First-principles data

TiPt(010) in Pnma, orthorhombic, film 8.9 angstroms in thickness | DFT-r2SCAN | workfunction: 4.8 eV
In<sub>5</sub>AlP<sub>5</sub>Sb in P3m1, trigonal, neutral In-on-P antisite defect (site 2 of 5), pure-element reservoirs, 48-atom supercell | mBEEF (remark: doubtful: it includes the strain energy of another functional's geometry) | energy of formation: 2.8 eV
Na<sub>5</sub>H<sub>4</sub>F(110) in C2/m, monoclinic, film 9.5 angstroms in thickness | DFT (LDA) | ionization potential: 4.3 eV
CaPd4P2 in P42/mnm, (001) surface, 7.4 Å film | rev-vdW-DF2 (remark: doubtful: it includes the strain energy of another functional's geometry) | E<sub>surf</sub>: 1.5 J m-2
Zr<sub>4</sub>TaNb<sub>3</sub>N<sub>8</sub> in Amm2, orthorhombic, neutral N-site vacancy (next to 1 Nb, 1 Ta and 4 Zr), pure-element reservoirs, 32-atom supercell | DFT-HSE06 (remark: doubtful: it includes the strain energy of another functional's geometry) | energy of formation: 3.1 eV
Y5PtTe4 in Fmmm, Sc substituting for Y (next to 6 Te), 1 in 15 | DFT-r2SCAN | density of states within about 0.4 eV of the Fermi energy: 0.582 states/eV per atom
Pd<sub>3</sub>AuSn<sub>2</sub>Sb<sub>6</sub> in R-3, rhombohedral, neutral Pd self-interstitial, pure-element reservoirs, 24-atom supercell | DFT-HSE06 (remark: doubtful: it includes the strain energy of another functional's geometry) | energy of formation: 0.0 eV
BaHBr<sub>2</sub> in P2/m, monoclinic, neutral Ba-site vacancy (16-fold site), periodic cell with 32 atoms | DFT (LDA) (remark: doubtful) | total spin moment per cell: 0.001 μ_B